DFT results

crystal  symmetry  system  functional  remark  result
Hf₃Ge  Pm3̄n, no. 223  in the Nb₃Ge lattice  PBE  -  Poisson's ratio (Hill average) 0.340; longitudinal speed of sound in a polycrystal 4.531 km/s; transverse speed of sound in a polycrystal 2.233 km/s; elastic Debye temperature 289.1 K
TaSi₃C₃Sn  Pmm2, no. 25  -  PBE  -  formation energy 0.3 eV per atom
ordered Ge₀.₅SiSn₀.₅C  Imm2, no. 44  -  r2SCAN  -  volume 15 Å³ per atom
Ga₆N₅P  P3m1, no. 156  -  PBEsol  -  volume 13 Å³ per atom
bismuth telluride (Bi₂Te₃)  -  two-dimensional structure, biaxial in-plane strain ε = -0.5%  PBEsol  -  electron affinity 4.4 eV
TiSi  Cmmm  +1.5% biaxial strain in the (010) plane  PET-OMat-S (machine-learned potential)  -  lowest optical phonon at the zone centre (negative if imaginary) 160.6 cm⁻¹
CsRbSnBr3I3  C2  -  rSCAN  doubtful: it includes the strain energy of another functional's geometry  formation energy -1.3 eV per atom
Mn₆Cd₂CN  P4/mmm, no. 123  -  PET-OMat-S (machine-learned potential)  -  shear modulus (Hill average) 32.66 GPa; Young's modulus (Hill average) 87.38 GPa; elastic constant C11 119.7 GPa; elastic constant C12 75.17 GPa; elastic constant C13 76.68 GPa; elastic constant C33 110.8 GPa